Sr6Mn2Rh3O15 in R32; PBE+U; net magnetization: 0.04 μ_B/atom
Ga$_{3}$AlAsP$_{3}$ in R3m, No. 160; PBE; calculated smallest direct gap: 1.351 eV